Calculated properties

Compound & Space group & System & Method & Remark & Result \\
\hline
hydroxylated α-cristobalite SiO$_{2}$(101) (single silanols, 4.9 OH/nm²) & - & O atom (in CH2O; bonded to C, and to Si of the surface) of reacted HCHO (turned into CH3O2 (with OH from the slab, on Si)), areal coverage of 0.61 per square nanometer & r2SCAN on r2SCAN+rVV10 geometries & other products may be lower & Q$_{Bader}$ of O (ground state) -1.42 e; final-state Bader charge of O, including the core-hole charge -0.79 e; gain in QTAIM electron population of the adsorbate due to the core hole (exaggerates the charge transfer) 0.27 \\
InGaZnO4 & P2/m & Br migration by the interstitial mechanism, with its cations ordered, path: the lowest for long-range travel along one line, charge +1 & DFT-PBEsol & a rival form or path lies close; not checked against measurements & lowest principal value of the migration dipole tensor, P$_{saddle}$ − ⟨P$_{ground}$⟩ with the ground state averaged over its orientations (positive when it dilates the lattice) -15.1 eV; intermediate principal value of the saddle-point elastic dipole tensor relative to the orientation-averaged ground state (positive = expansive) -2.2 eV; ΔP$_{max}$, largest principal elastic dipole of the transition state after subtracting the orientation-averaged ground-state dipole (positive for dilatation of the crystal) 5.0 eV \\
a-HfO$_{2}$ slab with 6.7 surface OH per nm² & - & reaction O-H* + APTES → O-Si(OEt)2(C3H8N)* + EtOH (APTES = (3-aminopropyl)triethoxysilane), in-plane cell area 1.19 nm², pressure of the gas 10 Pa & transition-state theory on optB88-vdW//r2SCAN+rVV10 & not checked against measurements; one patch of a glass that a learned potential made; with estimated vibrations & E$_{A}$ (Arrhenius) for volatile product desorption at 250 °C 0.69 eV; log10[k$_{des}$(product) (s⁻¹)] at 250 °C 9.6 \\
reaction Ru(tmm)(CO)3* → Ru(CO)3* + tmm* on Ru(0001) precovered with 7.5 NH per nm² & - & 1.59 nm² cell, tmm: trimethylenemethane & rev-vdW-DF2 & this method missed its lab check on clean surfaces' barriers; the barrier may be too high, as the path starts above the reactants' lowest state; DFT didn't follow the whole path & activation energy from the adsorbed reactant 1.67 eV; E$_{a}$,app (from the gas-phase reactant) -0.98 eV \\
(110) face of silicon in which every outermost atom carries one hydrogen atom & - & reaction Si-H* + PCl3 → Si-PCl2* + HCl, 1.25 nm² supercell & HSE06-D3(BJ)//r2SCAN+rVV10 & r2SCAN+rVV10 missed its lab check on barriers & E$_{a}$ from the adsorbed state 2.16 eV; transition-state level, with the zero of energy at the separated reactants 1.75 eV \\